First-principles data

Within r2SCAN+rVV10, BiAlO3 (space group P63/mmc) is found to have a calculated band gap of 1.70 eV.
Within DFT-PBEsol, ScGaN2 (space group P3m1) is found to have a static permittivity of 12.9.